First-principles data

Compound, Space group, Functional, Result
Nb3V8Sb, "P3m1, No. 156", DFT-r2SCAN, imaginary dielectric function ε_2 (interband only) at 3 eV 22; imaginary dielectric function ε_2 (interband only) at 5 eV 12
ScZrPd, "P4mm, No. 99", DFT-r2SCAN, imaginary dielectric function ε_2 (interband only) at 3 eV 8.2; imaginary dielectric function ε_2 (interband only) at 5 eV 10
Pu2Os3Si, "R-3m, No. 166", DFT-r2SCAN, imaginary dielectric function ε_2 (interband only) at 0.5 eV 107; imaginary dielectric function ε_2 (interband only) at 0.75 eV 65; imaginary dielectric function ε_2 (interband only) at 1 eV 50; imaginary dielectric function ε_2 (interband only) at 1.25 eV 50; imaginary dielectric function ε_2 (interband only) at 1.5 eV 41; imaginary dielectric function ε_2 (interband only) at 2 eV 28
TiTaNi6, "P-6m2, No. 187", DFT-r2SCAN, imaginary dielectric function ε_2 (interband only) at 0.5 eV 14; imaginary dielectric function ε_2 (interband only) at 0.75 eV 24; imaginary dielectric function ε_2 (interband only) at 1 eV 24; imaginary dielectric function ε_2 (interband only) at 1.25 eV 40; imaginary dielectric function ε_2 (interband only) at 1.5 eV 46; imaginary dielectric function ε_2 (interband only) at 2 eV 41
MnIrO4, I41md, r2SCAN+U, imaginary dielectric function ε_2 (interband only) at 0.5 eV 25; imaginary dielectric function ε_2 (interband only) at 0.75 eV 21; imaginary dielectric function ε_2 (interband only) at 1 eV 12; imaginary dielectric function ε_2 (interband only) at 1.25 eV 10; imaginary dielectric function ε_2 (interband only) at 1.5 eV 7.6; imaginary dielectric function ε_2 (interband only) at 2 eV 4.5
ErAuAl, "Pnma, No. 62", DFT-r2SCAN, imaginary dielectric function ε_2 (interband only) at 0.5 eV 50; imaginary dielectric function ε_2 (interband only) at 0.75 eV 36; imaginary dielectric function ε_2 (interband only) at 1 eV 34; imaginary dielectric function ε_2 (interband only) at 1.25 eV 29; imaginary dielectric function ε_2 (interband only) at 1.5 eV 22; imaginary dielectric function ε_2 (interband only) at 2 eV 18
CaAg8, "I4/mmm, No. 139", DFT-r2SCAN, imaginary dielectric function ε_2 (interband only) at 0.5 eV 124; imaginary dielectric function ε_2 (interband only) at 0.75 eV 47; imaginary dielectric function ε_2 (interband only) at 1 eV 19; imaginary dielectric function ε_2 (interband only) at 1.25 eV 9.5; imaginary dielectric function ε_2 (interband only) at 1.5 eV 6.7; imaginary dielectric function ε_2 (interband only) at 2 eV 5.2
Nb4InSiC2, P-6m2, DFT-r2SCAN, imaginary dielectric function ε_2 (interband only) at 3 eV 19; imaginary dielectric function ε_2 (interband only) at 5 eV 13
SrAu3Ga3, "Pmmn, No. 59", DFT-r2SCAN, imaginary dielectric function ε_2 (interband only) at 3 eV 11; imaginary dielectric function ε_2 (interband only) at 5 eV 5.3
HfTi, "Cmcm, No. 63", DFT-r2SCAN, imaginary dielectric function ε_2 (interband only) at 3 eV 15; imaginary dielectric function ε_2 (interband only) at 5 eV 6.8
YbBe2Si2, "P4/nmm, No. 129", DFT-r2SCAN, imaginary dielectric function ε_2 (interband only) at 0.5 eV 35; imaginary dielectric function ε_2 (interband only) at 0.75 eV 37; imaginary dielectric function ε_2 (interband only) at 1 eV 52; imaginary dielectric function ε_2 (interband only) at 1.25 eV 21; imaginary dielectric function ε_2 (interband only) at 1.5 eV 19; imaginary dielectric function ε_2 (interband only) at 2 eV 21
MgRh3In3, R-3m, DFT-r2SCAN, imaginary dielectric function ε_2 (interband only) at 3 eV 6.4; imaginary dielectric function ε_2 (interband only) at 5 eV 6.7